Simulation summary

Mn5Si3 in P63/mcm, +1% biaxial strain in the (0001) plane, other dimensions held by r2SCAN => calculated VBM–CBM gap 0.0 eV; vs expt.: unstrained Mn5Si3 (P63/mcm): band gap = 0 eV (metallic, no gap)
NiIr2Cu3 in Pmmm by SevenNet-l3i5 (machine-learned potential) => bulk modulus K 185 GPa